Simulation summary

Crystal  Case  Method  Remark  Result
reaction SiH2Cl2* → SiH2Cl* + Cl* on Si-terminated IrSi(011) (axes b < a < c) precovered with 8.9 Cl per nm²  periodic surface cell of 1.57 square nanometres  harmonic transition-state theory on rev-vdW-DF2  this method missed its lab check on clean surfaces' barriers; the layer rearranges into a higher form than its reference, and a lower one may exist  log10(k1/s⁻¹), forward step, T = 200 °C 3.2; log10(k1/s⁻¹), forward step, T = 300 °C 4.6; log10(k1/s⁻¹), forward step, T = 400 °C 5.5; log10 of the reverse reaction rate per site in s⁻¹ at unit coverages and 300 °C 6.0; log10(reaction probability per collision from the gas) at 300 °C, site blocking by the layer ignored -8.9
reaction Cu(Me-amd)* → Cu(CH3NC(CH3)NCH2)* + H* on Al-terminated θ-CuAl2(001) precovered with 21.9 Cu per nm²  1.46 nm² cell, Me-amd: N,N'-dimethylacetamidinate  harmonic transition-state theory on optB88-vdW//rev-vdW-DF2  the same calculation in rev-vdW-DF2 missed its lab check on clean surfaces' barriers; the surface itself rearranges; the layer rearranges into a lower form than its reference; an adsorbed state may be short-lived; the layer has a lower arrangement that the search missed; counts from the reactant's rearranged layer; the top may be too high, as its layer is in a higher form than the reactant's; the layer is metastable; may be too fast, as any rise to the separated fragments isn't counted  log10(k1/s⁻¹), forward step, T = 200 °C -2.7; log10(k1/s⁻¹), forward step, T = 300 °C 0.0; log10(k1/s⁻¹), forward step, T = 400 °C 1.8
dissociation of adsorbed CH3CH2OH into adsorbed CH3CHOH and H on CH2CHCH2-precovered Ir(111) (2.9 CH2CHCH2 per nm²)  periodic surface cell of 1.03 square nanometres  harmonic transition-state theory on optB88-vdW//rev-vdW-DF2  the same calculation in rev-vdW-DF2 missed its lab check on clean surfaces' barriers  log10(k1/s⁻¹), forward step, T = 200 °C 2.5; log10(k1/s⁻¹), forward step, T = 300 °C 4.1; log10(k1/s⁻¹), forward step, T = 400 °C 5.3; log10 of the reverse reaction rate per site in s⁻¹ at unit coverages and 300 °C 4.4
the reaction AlO* → Al* + O* on Al/Ru-terminated RuAl(110)  -  harmonic transition-state theory on RPBE//rev-vdW-DF2  -  log10(k1/s⁻¹), forward step, T = 200 °C 10.5; log10(k1/s⁻¹), forward step, T = 300 °C 10.9; log10(k1/s⁻¹), forward step, T = 400 °C 11.2; log10 of the reverse reaction rate per site in s⁻¹ at unit coverages and 300 °C 10.6
Hf(NH)F3* → HfNF3* + H* on Hf/N-terminated HfN(100)  -  harmonic transition-state theory on RPBE//rev-vdW-DF2  the barrier may be too low, as DFT didn't follow the whole path  log10(k1/s⁻¹), forward step, T = 200 °C 1.4; log10(k1/s⁻¹), forward step, T = 300 °C 3.5; log10(k1/s⁻¹), forward step, T = 400 °C 5.0; log10 of the reverse reaction rate per site in s⁻¹ at unit coverages and 300 °C 3.7
reaction Rh(EtCp)(cod)* → Rh(EtCp)* + cod* on Rh(211) precovered with 7.9 NH per nm²  1.78 nm² cell, cod: 1,5-cyclooctadiene  harmonic transition-state theory on optB88-vdW//rev-vdW-DF2  the same calculation in rev-vdW-DF2 missed its lab check on clean surfaces' barriers; DFT didn't follow the whole path; may be too fast, as any rise to the separated fragments isn't counted  log10(k1/s⁻¹), forward step, T = 200 °C -4.8; log10(k1/s⁻¹), forward step, T = 300 °C -1.6; log10(k1/s⁻¹), forward step, T = 400 °C 0.7; log10(reaction probability per collision from the gas) at 300 °C, site blocking by the layer ignored -10.1
dissociation of adsorbed CH3OH into adsorbed CH2OH and H on (CH3)3CN-precovered Mo(321) (3.0 (CH3)3CN per nm²)  periodic surface cell of 1.67 square nanometres  harmonic transition-state theory on r2SCAN+rVV10//rev-vdW-DF2  the same calculation in rev-vdW-DF2 missed its lab check on clean surfaces' barriers; the layer has a lower arrangement that the search missed; the layer rearranges into a higher form than its reference, and a lower one may exist; the search may have missed a lower arrangement of the layer  log10(k1/s⁻¹), forward step, T = 200 °C 4.6; log10(k1/s⁻¹), forward step, T = 300 °C 6.0; log10(k1/s⁻¹), forward step, T = 400 °C 7.0; log10 of the reverse reaction rate per site in s⁻¹ at unit coverages and 300 °C -3.0
reaction Ta(N(CH3)2)5(NH2)* + H* → Ta(N(CH3)2)4(NH2)* + HN(CH3)2* on N-terminated ε-TaN(10-11)  -  harmonic transition-state theory on optB88-vdW//rev-vdW-DF2  the same calculation in rev-vdW-DF2 missed its lab check on barriers; only an estimate, as no saddle converged  log10 of the forward rate coefficient in s⁻¹ per surface site at 200 °C, for unit coverages of the reactants 9.8; log10 of the forward rate coefficient in s⁻¹ per surface site at 300 °C, for unit coverages of the reactants 10.6; log10 of the forward rate coefficient in s⁻¹ per surface site at 400 °C, for unit coverages of the reactants 11.2; log10 of the reverse reaction rate per site in s⁻¹ at unit coverages and 300 °C -5.1
the reaction CHCHCHCHC* → CCHCHCHC* + H* on Pt(111)  -  harmonic transition-state theory on r2SCAN+rVV10//rev-vdW-DF2  the same calculation in rev-vdW-DF2 missed its lab check on barriers  log10(k1/s⁻¹), forward step, T = 200 °C 8.8; log10(k1/s⁻¹), forward step, T = 300 °C 9.7; log10(k1/s⁻¹), forward step, T = 400 °C 10.3; log10 of the reverse reaction rate per site in s⁻¹ at unit coverages and 300 °C 6.4
Al(CH3)2Cl(ads) → Al(CH3)2(ads) + Cl(ads) on Al/Cu-terminated η2-CuAl(001) in the b < c < a axis setting  -  harmonic transition-state theory on RPBE//rev-vdW-DF2  -  log10(k1/s⁻¹), forward step, T = 200 °C 8.3; log10(k1/s⁻¹), forward step, T = 300 °C 9.2; log10(k1/s⁻¹), forward step, T = 400 °C 9.8; log10 of the reverse reaction rate per site in s⁻¹ at unit coverages and 300 °C 10.2; reactive sticking coefficient at 300 °C (log10) -2.6
reaction Zr(CH3NCH2)* → Zr* + CH3NCH2* on Al-terminated D023-ZrAl3(110)  -  harmonic transition-state theory on optB88-vdW//rev-vdW-DF2  the same calculation in rev-vdW-DF2 missed its lab check on barriers  log10(k1/s⁻¹), forward step, T = 200 °C 0.5; log10(k1/s⁻¹), forward step, T = 300 °C 2.7; log10(k1/s⁻¹), forward step, T = 400 °C 4.2; log10 of the reverse reaction rate per site in s⁻¹ at unit coverages and 300 °C 9.0
reaction iPr-dad* + O* → CH3CH(CH3)NCHCHNC(CH3)CH3* + OH* on Ni(111)  iPr-dad: 1,4-diisopropyl-1,4-diazabutadiene  harmonic transition-state theory on rev-vdW-DF2  this method missed its lab check on barriers  log10 of the forward rate coefficient in s⁻¹ per surface site at 200 °C, for unit coverages of the reactants 3.9; log10 of the forward rate coefficient in s⁻¹ per surface site at 300 °C, for unit coverages of the reactants 5.6; log10 of the forward rate coefficient in s⁻¹ per surface site at 400 °C, for unit coverages of the reactants 6.8; log10 of the reverse reaction rate per site in s⁻¹ at unit coverages and 300 °C 4.6
Al(CH3)2Cl* → Al(CH3)Cl* + CH3* on Cl-precovered, Al-terminated Al3Ta(110) (8.6 Cl/nm²)  periodic surface cell of 1.4 square nanometres  harmonic transition-state theory on r2SCAN+rVV10//rev-vdW-DF2  the same calculation in rev-vdW-DF2 missed its lab check on clean surfaces' barriers; the surface itself rearranges; an adsorbed state may be short-lived; the layer has a lower arrangement that the search missed; may include a further rebuilding of the surface; no saddle, and the path may rise further; may be too fast, as any rise to the separated fragments isn't counted; the reactant is unbound in this method, so this means little  log10(k1/s⁻¹), forward step, T = 200 °C 11.7; log10(k1/s⁻¹), forward step, T = 300 °C 11.8; log10(k1/s⁻¹), forward step, T = 400 °C 11.9
reaction AlH2* + CuI* → AlH2I* + Cu* on Cu(111)  -  harmonic transition-state theory on optB88-vdW//rev-vdW-DF2  the same calculation in rev-vdW-DF2 missed its lab check on barriers  log10 of the forward rate coefficient in s⁻¹ per surface site at 200 °C, for unit coverages of the reactants 11.4; log10 of the forward rate coefficient in s⁻¹ per surface site at 300 °C, for unit coverages of the reactants 11.6; log10 of the forward rate coefficient in s⁻¹ per surface site at 400 °C, for unit coverages of the reactants 11.7; log10 of the reverse reaction rate per site in s⁻¹ at unit coverages and 300 °C 11.7
reaction SiH3N(CH3)2* → N(CH3)2* + SiH3* on Si-terminated tetragonal MoSi2(112) precovered with 6.5 Br per nm²  periodic surface cell of 1.24 square nanometres  harmonic transition-state theory on r2SCAN+rVV10//rev-vdW-DF2  the same calculation in rev-vdW-DF2 missed its lab check on clean surfaces' barriers; the surface itself rearranges; the layer rearranges into a higher form than its reference, and a lower one may exist; the layer has a lower arrangement that the search missed; the barrier may be too high, as the path starts above the reactants' lowest state; may be too fast, as any rise to the separated fragments isn't counted  log10(k1/s⁻¹), forward step, T = 200 °C -8.8; log10(k1/s⁻¹), forward step, T = 300 °C -5.0; log10(k1/s⁻¹), forward step, T = 400 °C -2.4
reaction tmm* → CH2C(CH)CH2* + H* on Al-terminated NiAl(100)  tmm: trimethylenemethane  harmonic transition-state theory on r2SCAN+rVV10//rev-vdW-DF2  the same calculation in rev-vdW-DF2 missed its lab check on barriers  log10(k1/s⁻¹), forward step, T = 200 °C -2.2; log10(k1/s⁻¹), forward step, T = 300 °C 0.5; log10(k1/s⁻¹), forward step, T = 400 °C 2.4; log10 of the reverse reaction rate per site in s⁻¹ at unit coverages and 300 °C -2.1
Co(CH2CHCH2)* → Co(CH2CHCH)* + H* on Co/Si-terminated CoSi2(110)  -  harmonic transition-state theory on RPBE//rev-vdW-DF2  the surface itself rearranges  log10(k1/s⁻¹), forward step, T = 200 °C 5.5; log10(k1/s⁻¹), forward step, T = 300 °C 6.8; log10(k1/s⁻¹), forward step, T = 400 °C 7.7; log10 of the reverse reaction rate per site in s⁻¹ at unit coverages and 300 °C 8.8
reaction SiH3Cl* → SiH2Cl* + H* on Si-terminated MnP-type RhSi(011) (axes b < a < c) precovered with 15.2 F per nm²  periodic surface cell of 1.58 square nanometres  harmonic transition-state theory on optB88-vdW//rev-vdW-DF2  the same calculation in rev-vdW-DF2 missed its lab check on clean surfaces' barriers; the surface itself rearranges; the layer rearranges into a lower form than its reference; an adsorbed state may be short-lived; the layer has a lower arrangement that the search missed; counts from the reactant's rearranged layer; the top may be too high, as its layer is in a higher form than the reactant's; may include a further rebuilding of the surface; the layer is metastable; a lower path, on which other bonds change too, may exist; only an estimate, as no saddle converged; may be too fast, as any rise to the separated fragments isn't counted; a reactant or product has no intact minimum  log10(k1/s⁻¹), forward step, T = 200 °C -12.1; log10(k1/s⁻¹), forward step, T = 300 °C -8.3; log10(k1/s⁻¹), forward step, T = 400 °C -5.6
dissociation of adsorbed WOCl4 into adsorbed WCl4 and O on W-covered, Si-terminated tetragonal WSi2(112) (18.5 W nm⁻²)  periodic surface cell of 1.24 square nanometres  harmonic transition-state theory on RPBE//rev-vdW-DF2  an adsorbed state may be short-lived; it may split as it lands; the barrier may be far too high, as the path may not begin at the reactant's lowest pose; the saddle has no imaginary mode on a rigid slab; the layer is metastable; may be too fast, as any rise to the separated fragments isn't counted; further bonds break past the saddle  log10(k1/s⁻¹), forward step, T = 200 °C 7.1; log10(k1/s⁻¹), forward step, T = 300 °C 8.1; log10(k1/s⁻¹), forward step, T = 400 °C 8.8
surface step HfBr* + H* → Hf* + HBr* on Si-terminated HfSi(210) (axes b < c < a)  -  harmonic transition-state theory on r2SCAN+rVV10//rev-vdW-DF2  the same calculation in rev-vdW-DF2 missed its lab check on barriers; no saddle, and the path may rise further  log10 of the forward rate coefficient in s⁻¹ per surface site at 200 °C, for unit coverages of the reactants -16.5; log10 of the forward rate coefficient in s⁻¹ per surface site at 300 °C, for unit coverages of the reactants -11.1; log10 of the forward rate coefficient in s⁻¹ per surface site at 400 °C, for unit coverages of the reactants -7.3; log10 of the reverse reaction rate per site in s⁻¹ at unit coverages and 300 °C 11.7
elementary step Si2H6* → SiH3SiH2* + H* on the Ru(10-15) surface precovered by 2.4 Me-amd nm⁻²  1.69 nm² cell, Me-amd: N,N'-dimethylacetamidinate  harmonic transition-state theory on r2SCAN+rVV10//rev-vdW-DF2  the same calculation in rev-vdW-DF2 missed its lab check on clean surfaces' barriers; an adsorbate has partly split; an adsorbed state may be short-lived; it may split as it lands  log10(k1/s⁻¹), forward step, T = 200 °C 12.9; log10(k1/s⁻¹), forward step, T = 300 °C 13.0; log10(k1/s⁻¹), forward step, T = 400 °C 13.1
elementary step Co(CO)3(NO)* → Co(CO)3* + NO* on the Al/Co termination of CoAl(110) in the presence of 17.6 preadsorbed Co atoms/nm²  periodic surface cell of 0.91 square nanometres  harmonic transition-state theory on optB88-vdW//rev-vdW-DF2  the same calculation in rev-vdW-DF2 missed its lab check on clean surfaces' barriers; it may split as it lands; no saddle was found on the path; may be too fast, as any rise to the separated fragments isn't counted  log10(k1/s⁻¹), forward step, T = 200 °C 6.4; log10(k1/s⁻¹), forward step, T = 300 °C 7.9; log10(k1/s⁻¹), forward step, T = 400 °C 8.9
Cp abstraction from adsorbed AlCpCl2, giving adsorbed AlCl2 and adsorbed Cp, on Al/Rh-terminated RhAl(110)  -  harmonic transition-state theory on optB88-vdW//rev-vdW-DF2  the same calculation in rev-vdW-DF2 missed its lab check on barriers; an adsorbate's ring lies on the surface, and has nearly left its metal  log10(k1/s⁻¹), forward step, T = 200 °C 10.8; log10(k1/s⁻¹), forward step, T = 300 °C 11.2; log10(k1/s⁻¹), forward step, T = 400 °C 11.5
the reaction TiCl4* + H* → TiCl3* + HCl* on Al-terminated Al3Ti(110) precovered with 17.1 H per nm²  1.4 nm² cell  harmonic transition-state theory on optB88-vdW//rev-vdW-DF2  the same calculation in rev-vdW-DF2 missed its lab check on clean surfaces' barriers; an adsorbed state may be short-lived; the barrier may be far too high, as the path may not begin at the reactant's lowest pose; the surface itself rearranges; the layer rearranges into a higher form than its reference, and a lower one may exist; the search may have missed a lower arrangement of the layer; may be too fast, as any rise to the separated fragments isn't counted  log10 of the forward rate coefficient in s⁻¹ per surface site at 200 °C, for unit coverages of the reactants -13.0; log10 of the forward rate coefficient in s⁻¹ per surface site at 300 °C, for unit coverages of the reactants -8.4; log10 of the forward rate coefficient in s⁻¹ per surface site at 400 °C, for unit coverages of the reactants -5.2
SiH2Cl2* dissociation into SiH2Cl* and Cl* on Si-terminated Mo3Si(110) with 5.9 preadsorbed I atoms per nm²  periodic surface cell of 1.35 square nanometres  harmonic transition-state theory on optB88-vdW//rev-vdW-DF2  the same calculation in rev-vdW-DF2 missed its lab check on clean surfaces' barriers; an adsorbed state may be short-lived; the saddle has no imaginary mode on a rigid slab; the layer rearranges into a higher form than its reference, and a lower one may exist; DFT didn't follow the whole path  log10(k1/s⁻¹), forward step, T = 200 °C -9.5; log10(k1/s⁻¹), forward step, T = 300 °C -5.9; log10(k1/s⁻¹), forward step, T = 400 °C -3.4
cleavage of SiH3CH3* into SiH2CH3* and H* on the (100) face of Co/Si-terminated CoSi predosed with 3.2 Me-amd per square nanometre  1.56 nm² cell, Me-amd: N,N'-dimethylacetamidinate  harmonic transition-state theory on optB88-vdW//rev-vdW-DF2  the same calculation in rev-vdW-DF2 missed its lab check on clean surfaces' barriers; it may split as it lands; the layer has a lower arrangement that the search missed  log10(k1/s⁻¹), forward step, T = 200 °C 5.2; log10(k1/s⁻¹), forward step, T = 300 °C 6.5; log10(k1/s⁻¹), forward step, T = 400 °C 7.5
surface reaction SiH2Br2_ads → SiH2Br_ads + Br_ads on C54-type TiSi2(131) terminated by both Si and Ti atoms (axis convention a < b < c)  -  harmonic transition-state theory on optB88-vdW//rev-vdW-DF2  the same calculation in rev-vdW-DF2 missed its lab check on barriers; an adsorbate has partly split; it probably has a faster way to split  log10(k1/s⁻¹), forward step, T = 200 °C 11.3; log10(k1/s⁻¹), forward step, T = 300 °C 11.5; log10(k1/s⁻¹), forward step, T = 400 °C 11.7
the reaction HMe-amd* → Me-amd* + H* on Ni/Si-terminated NiSi(010) (axes b < a < c)  HMe-amd: N,N'-dimethylacetamidine, Me-amd: N,N'-dimethylacetamidinate  harmonic transition-state theory on optB88-vdW//rev-vdW-DF2  the same calculation in rev-vdW-DF2 missed its lab check on barriers  log10(k1/s⁻¹), forward step, T = 200 °C 5.5; log10(k1/s⁻¹), forward step, T = 300 °C 6.9; log10(k1/s⁻¹), forward step, T = 400 °C 8.0; log10 of the reverse reaction rate per site in s⁻¹ at unit coverages and 300 °C 0.9; reactive sticking coefficient at 300 °C (log10) 0.0
Si3H8* → SiH3SiH2* + SiH3* on Si-terminated TaSi2(10-12) with 7.9 CH3 nm⁻² preadsorbed  periodic surface cell of 1.53 square nanometres  harmonic transition-state theory on RPBE//rev-vdW-DF2  the surface itself rearranges; the layer rearranges into a lower form than its reference; an adsorbed state may be short-lived; it may split as it lands; the layer has a lower arrangement that the search missed; counts from the reactant's rearranged layer; the top may be too high, as its layer is in a higher form than the reactant's; further bonds break past the saddle; the reactant is unbound in this method, so this means little  log10(k1/s⁻¹), forward step, T = 200 °C -13.5; log10(k1/s⁻¹), forward step, T = 300 °C -9.4; log10(k1/s⁻¹), forward step, T = 400 °C -6.6
MoO(NH2)Cl3(a) + H(a) → MoO(NH2)Cl2(a) + HCl(a) step on a β-Mo2N(001) slab with both Mo and N in the terminating layer  -  harmonic transition-state theory on RPBE//rev-vdW-DF2  a much lower path may exist; the path's real top is probably higher; only an estimate, as no saddle converged  log10 of the forward rate coefficient in s⁻¹ per surface site at 200 °C, for unit coverages of the reactants -38.6; log10 of the forward rate coefficient in s⁻¹ per surface site at 300 °C, for unit coverages of the reactants -29.5; log10 of the forward rate coefficient in s⁻¹ per surface site at 400 °C, for unit coverages of the reactants -23.1; log10 of the reverse reaction rate per site in s⁻¹ at unit coverages and 300 °C -20.2
reaction RuF5* + H* → RuF4* + HF* on Ru/Si-terminated CsCl-type RuSi(110) precovered with 10.3 H per nm²  periodic surface cell of 0.97 square nanometres  harmonic transition-state theory on optB88-vdW//rev-vdW-DF2  the same calculation in rev-vdW-DF2 missed its lab check on clean surfaces' barriers; the layer rearranges into a higher form than its reference, and a lower one may exist; it may split as it lands; an adsorbed state may be short-lived; the barrier may be far too high, as the path may not begin at the reactant's lowest pose; the surface itself rearranges; a lower path, on which other bonds change too, may exist; may be too fast, as any rise to the separated fragments isn't counted  log10 of the forward rate coefficient in s⁻¹ per surface site at 200 °C, for unit coverages of the reactants -17.4; log10 of the forward rate coefficient in s⁻¹ per surface site at 300 °C, for unit coverages of the reactants -12.3; log10 of the forward rate coefficient in s⁻¹ per surface site at 400 °C, for unit coverages of the reactants -8.7
Si2H6_ad → 2 SiH3_ad on Si/Ti-terminated Ti5Si3(0001)  -  harmonic transition-state theory on r2SCAN+rVV10//rev-vdW-DF2  the same calculation in rev-vdW-DF2 missed its lab check on barriers; run without spin, with rev-vdW-DF2's change with spin added; the program warned about an electronic state; it probably has a faster way to split; no saddle, as the path falls straight to the products  log10(k1/s⁻¹), forward step, T = 200 °C 11.5; log10(k1/s⁻¹), forward step, T = 300 °C 11.5; log10(k1/s⁻¹), forward step, T = 400 °C 11.4; log10 of the reverse reaction rate per site in s⁻¹ at unit coverages and 300 °C -3.3; reactive sticking coefficient at 300 °C (log10) 0.0